Calculated properties

1. H_i in a melt-quenched a-InGaZnO<sub>4</sub> model, dT/dt = -270 K/ps during the quench, q = -1, d(H–Ga) = 1.57 Å, 2.03 Å, d<sub>min</sub>(H···O) = 2.39 Å: r²SCAN (remark: a learned potential made the glass; this method's wavenumbers just missed their lab check) highest harmonic vibrational frequency of H 1859 cm⁻¹, Bader charge of H -0.45 e